DFT results

- HfTaSi in I4/mmm, #139: DFT (r2SCAN) formation energy -0.70 eV per atom
- BiSiBO5 in P31: DFT (r2SCAN) net magnetization 0.00 μ_B/atom
- Ag₃PbGe₂Si₂P₆ in Fmm2, #42: DFT (r2SCAN) volume 20.1 A^3/atom
- Se₂S in C2, #5: phonons at Γ and the response to a field (r²SCAN) static dielectric constant used in AMSET 7.0, effective PO phonon energy ħω_PO 15 meV
- TiNbO₃N in C2/m, #12: Meep, on r²SCAN+U with the gap of HSE06 248 nm extinction ratio as a wire-grid polarizer 50.7 dB, wire-grid polarizer transmittance at 248 nm 40 %
- C₂₉H₄ in P1̄, #2: DFT (r2SCAN) net magnetization 0.00 μ_B/atom
- Ta₃Te₂ in I4/mmm, #139: r²SCAN+rVV10 density 11.86 g/cm3, energy relative to competing phases 16 meV per atom, atomisation energy per atom 6.29 eV per atom, DOS at E_F 0.45 per eV per atom
- AgP₃ in I4̄2d, #122, (001) slab: DFT (r2SCAN) (remark: may be polar) surface energy 0.61 J m⁻²
- Ba2ZnTeO6 in Fm-3m: hybrid DFT (HSE06) net magnetization 0.00 μ_B/atom
- Ni13O14 in R-3: DFT (r2SCAN) maximum atomic magnetic moment μ_max 1.60 μB, saturation magnetic polarisation J_s 0.00 T, magnitude of the spin polarization at the Fermi level 100 %, energy change from FM to the most stable non-FM ordering -111 meV per magnetic atom
- CuBe2AlO4 in P-3m1, temperature: 300: r²SCAN+U c-axis lattice thermal conductivity at 300 K from the Boltzmann transport equation with r2SCAN+U 51.14 W m-1 K-1
- LuYCo4 in Immm, (112) surface: DFT (r2SCAN) surface energy 1.60 J m⁻²